| Compound | Space group | Functional | Result |
|---|---|---|---|
| Li2GeO3 | Cmc21 | HSE | high-frequency relative permittivity 2.76; frequency of the softest optical mode at the Brillouin-zone center 158 cm⁻¹; highest zone-centre vibrational frequency including the LO shift 912 cm⁻¹ |
| CdGeTe₄Tl₂ | No. 121 | r²SCAN | high-frequency relative permittivity 11.97 |
| Tl3AlF6 | Fm-3m | r²SCAN | high-frequency relative permittivity 3.10; frequency of the softest optical mode at the Brillouin-zone center -80 cm⁻¹; highest zone-centre vibrational frequency including the LO shift 625 cm⁻¹ |
| zinc beryllium telluride (Zn₃BeTe₄) | No. 215 | r²SCAN | high-frequency relative permittivity 7.58 |
| cesium lead fluoride (Cs₂PbF₆) | No. 164 | r²SCAN | high-frequency relative permittivity 2.35; frequency of the softest optical mode at the Brillouin-zone center 58 cm⁻¹; highest zone-centre vibrational frequency including the LO shift 506 cm⁻¹ |
| trigonal F₆GeK₂ | - | r²SCAN | high-frequency relative permittivity 2.03; frequency of the softest optical mode at the Brillouin-zone center 87 cm⁻¹; highest zone-centre vibrational frequency including the LO shift 646 cm⁻¹ |
| Na₂O₃Si | No. 36 | HSE | high-frequency relative permittivity 2.27; frequency of the softest optical mode at the Brillouin-zone center 141 cm⁻¹; highest zone-centre vibrational frequency including the LO shift 1115 cm⁻¹ |
| KMgAs | P63/mmc | r²SCAN | high-frequency relative permittivity 6.15 |
| zinc zirconium fluoride (ZnZrF₆) | No. 225 | r²SCAN | high-frequency relative permittivity 2.11; frequency of the softest optical mode at the Brillouin-zone center -31 cm⁻¹; highest zone-centre vibrational frequency including the LO shift 664 cm⁻¹ |
| strontium bismuth iodide (Sr₂BiI) | No. 166 | r²SCAN | high-frequency relative permittivity 6.27 |
| F₆NaSb | No. 225 | r²SCAN | high-frequency relative permittivity 1.71; frequency of the softest optical mode at the Brillouin-zone center -31 cm⁻¹; highest zone-centre vibrational frequency including the LO shift 698 cm⁻¹ |
| HgSe₄SiTl₂ | No. 121 | r²SCAN | high-frequency relative permittivity 8.64 |
| potassium gallium germanide (KGaGe) | No. 194 | r²SCAN | high-frequency relative permittivity 16.96 |
| Li2GeF6 | P42/mnm | r²SCAN | high-frequency relative permittivity 2.07 |